First-principles data

formula, space group, functional, remark, net magnetization [μB per atom]
CsCoF4, Cmcm, r²SCAN+U, -, 0.0
CuNi2Sc2Si5, "Ibam, No. 72", r2SCAN, -, 0.0
Mg2NiH6, Fm-3m, r2SCAN, -, 0.0
Ni5PbGeBi, I4mm, r²SCAN+rVV10, -, 0.0
manganese(II) metavanadate (MnV2O6), "I4/mmm, No. 139", r²SCAN+U, -, 0.0
PbO2, Fm-3m, r2SCAN, -, 0.0
U2PS, "R-3m, No. 166", r2SCAN, -, 1.3
Pt5GdB2, "C2/m, No. 12", r2SCAN, the magnetic order is undecided, 0.0
Fe4Br3F5, "P1, No. 1", r²SCAN+rVV10, -, 0.0
V2NbCl7, "C2/m, No. 12", r²SCAN+U+rVV10, -, 0.0
WAl2O6, "P42/mnm, No. 136", PBE, -, 0.0
NaPdBr3, R-3, r²SCAN+rVV10, -, 0.0
Ag4K2S3, "C2/m, No. 12", PBE, -, 0.0
lithium fluoroborate (LiBF4), "I41/amd, No. 141", r2SCAN, -, 0.0
rubidium ferrite (RbFeO2), "Ima2, No. 46", r²SCAN+U, -, 0.0
CuLuS2, "P3m1, No. 156", r2SCAN, -, 0.0
K2NaAgF6, Fm-3m, HSE06, -, 0.0
Y2Se3, Fddd, r²SCAN+rVV10, -, 0.0
EuSb2O4Cl, "P4/mmm, No. 123", r²SCAN+rVV10, -, 0.0
Ru5CoUTh, "P4/mmm, No. 123", PBE, -, 0.0
Rb2AgBi, Cmcm, r2SCAN, -, 0.0
Mg7Cu2O10, "C2/m, No. 12", r²SCAN+rVV10, the magnetic order is undecided, 0.2
B2 GaRh, "Pm-3m, No. 221", PBE, -, 0.0
NiFe6MnN2, "Fm-3m, No. 225", r2SCAN, -, 2.0